surface-hydroxylated α-Al2O3(0001) with bridge-bonded OH at an areal density of 15.3 nm⁻², band of the bend of OH bonded to two Al and Zn (the 2nd highest in wavenumber of 3 such; one mode per cell) at the reacting site after the step O-SiMe3* + ZnEt2 → O-ZnEt* + SiMe3Et (earlier: SiMe3(NMe2) binds at O-H and loses NMe2 as HNMe2), simulation cell of 1.4 nm² by rev-vdW-DF2 (remark: such values missed their lab check in r2SCAN+rVV10; the product may have lower forms) => harmonic wavenumber 1012 cm-1
near-interface O vacancy in HfSiO4/Si(001), at 4.4 Å from interface 2 into a-HfSiO4 (bottom Si(001) face / a-HfSiO4), site bonded to 1 Hf plus 2 Si by HISS (remark: one site in one model; shallow levels aren't counted; includes a wider rearrangement of the stack) => stable charge across the gap of Si 0.00 e